Simulation summary

Task: estimate the r2SCAN+rVV10 result for K5LiBi2 (P63/mmc).
Answer: absolute value of the nuclear quadrupole coupling constant of bismuth 36.1 MHz and maximum bismuth nuclear quadrupole resonance (NQR) frequency 6.02 MHz

Task: estimate the r2SCAN+rVV10 result for Cs6SI2Cl2 (C2/m).
Answer: absolute value of the nuclear quadrupole coupling constant of iodine 14.3 MHz, maximum iodine nuclear quadrupole resonance (NQR) frequency 4.15 MHz, chlorine electric field gradient (Vzz) 0.197 ×10²¹ V/m², Cl-site field-gradient asymmetry parameter 0.47, absolute value of the nuclear quadrupole coupling constant of chlorine 0.389 MHz and maximum chlorine nuclear quadrupole resonance (NQR) frequency 0.202 MHz

Q: What does r²SCAN give for Ni2RuRh2 (P-3m1)?
A: The absolute value of the nuclear quadrupole coupling constant of ruthenium is 17.9 MHz, the maximum ruthenium nuclear quadrupole resonance (NQR) frequency is 5.36 MHz, the rhodium electric field gradient (Vzz) is 0.68 ×10²¹ V/m² and the Rh-site field-gradient asymmetry parameter is 0.00.

Task: estimate the r²SCAN result for Ba2PdZn4Si3 (P-4m2).
Answer: absolute value of the nuclear quadrupole coupling constant of palladium 182 MHz and maximum palladium nuclear quadrupole resonance (NQR) frequency 54.7 MHz

Task: estimate the r²SCAN result for LaTa2Ir2 (I4/mmm).
Answer: absolute value of the nuclear quadrupole coupling constant of tantalum 1271 MHz and maximum tantalum nuclear quadrupole resonance (NQR) frequency 272 MHz

Task: estimate the r2SCAN+U result for CsCo2F6 (I41/amd).
Answer: absolute value of the nuclear quadrupole coupling constant of cobalt 117 MHz and maximum cobalt nuclear quadrupole resonance (NQR) frequency 24.0 MHz

Q: What does r²SCAN give for Mg2CoRuAs2 (Ibam)?
A: The absolute value of the nuclear quadrupole coupling constant of cobalt is 18.9 MHz, the maximum cobalt nuclear quadrupole resonance (NQR) frequency is 3.99 MHz, the ruthenium electric field gradient (Vzz) is -2.61 ×10²¹ V/m², the Ru-site field-gradient asymmetry parameter is 0.53, the absolute value of the nuclear quadrupole coupling constant of ruthenium is 29.0 MHz and the maximum ruthenium nuclear quadrupole resonance (NQR) frequency is 8.28 MHz.

Q: What does r²SCAN give for Ca(OH)Br (P63mc)?
A: The absolute value of the nuclear quadrupole coupling constant of oxygen is 7.21 MHz, the maximum oxygen nuclear quadrupole resonance (NQR) frequency is 2.16 MHz, the hydrogen electric field gradient (Vzz) is 4.25 ×10²¹ V/m², the H-site field-gradient asymmetry parameter is 0.00, the absolute value of the nuclear quadrupole coupling constant of hydrogen is 0.294 MHz and the maximum hydrogen nuclear quadrupole resonance (NQR) frequency is 0.220 MHz.

Q: What does r2SCAN+U give for MnZrO4 (P2/c)?
A: The absolute value of the nuclear quadrupole coupling constant of zirconium is 50.1 MHz and the maximum zirconium nuclear quadrupole resonance (NQR) frequency is 14.4 MHz.

Q: What does r2SCAN+U give for Cs2Ni(SO4)2·6H2O (P21/c)?
A: The absolute value of the nuclear quadrupole coupling constant of nickel is 9.06 MHz, the maximum nickel nuclear quadrupole resonance (NQR) frequency is 4.86 MHz, the sulfur electric field gradient (Vzz) is -0.61 ×10²¹ V/m², the S-site field-gradient asymmetry parameter is 0.92, the absolute value of the nuclear quadrupole coupling constant of sulfur is 1.03 MHz and the maximum sulfur nuclear quadrupole resonance (NQR) frequency is 0.581 MHz.

Q: What does r2SCAN+rVV10 give for C16H12BrN3S (P-1)?
A: The absolute value of the nuclear quadrupole coupling constant of bromine is 552 MHz and the maximum bromine nuclear quadrupole resonance (NQR) frequency is 277 MHz.

Q: What does r2SCAN+rVV10 give for C16H24MgN2O8 (P-1)?
A: The absolute value of the nuclear quadrupole coupling constant of magnesium is 4.15 MHz and the maximum magnesium nuclear quadrupole resonance (NQR) frequency is 1.20 MHz.

Task: estimate the r2SCAN+rVV10 result for K2LiLaBr6 (P21/c).
Answer: absolute value of the nuclear quadrupole coupling constant of lithium 0.016 MHz, maximum lithium nuclear quadrupole resonance (NQR) frequency 0.009 MHz, lanthanum electric field gradient (Vzz) 1.32 ×10²¹ V/m², La-site field-gradient asymmetry parameter 0.58, absolute value of the nuclear quadrupole coupling constant of lanthanum 6.58 MHz and maximum lanthanum nuclear quadrupole resonance (NQR) frequency 1.36 MHz

Task: estimate the r²SCAN result for BiMgF5 (P21/c).
Answer: absolute value of the nuclear quadrupole coupling constant of magnesium 5.35 MHz and maximum magnesium nuclear quadrupole resonance (NQR) frequency 1.53 MHz

Task: estimate the r²SCAN result for Ti6As2O (C2/m).
Answer: absolute value of the nuclear quadrupole coupling constant of oxygen 1.49 MHz and maximum oxygen nuclear quadrupole resonance (NQR) frequency 0.430 MHz

Q: What does r²SCAN give for La2Pd4Pt2Si (I4/mmm)?
A: The absolute value of the nuclear quadrupole coupling constant of palladium is 136 MHz, the maximum palladium nuclear quadrupole resonance (NQR) frequency is 39.8 MHz, the silicon electric field gradient (Vzz) is -1.53 ×10²¹ V/m² and the Si-site field-gradient asymmetry parameter is 0.00.